Computed values

CuAlF4 (P-43m), at 6 GPa; DFT (LDA) (remark: doubtful); directionally averaged hole effective mass (harmonic mean) 6.673 m₀
Mg3TeSe2 (Immm, #71), under biaxial strain of +2% in the (010) plane; DFT (r2SCAN); directionally averaged hole effective mass (harmonic mean) 0.550 m₀; ΔE vs. the undeformed cell 6.395 meV per atom; avg. in-plane stress (+ = tension) 2.198 GPa